Computed values

We ran ωB97M-V/SMD//B3LYP-D4 with no outer waters on Rh(NH3)6³⁺ (aq) (octahedral, singlet) and found that its Rh charge in Knizia's intrinsic atomic orbital scheme is 1.17 e, its mean IAO charge per ammine ligand is 0.30 e and its net atomic charge of the most positive H from IAO population analysis is 0.349 e.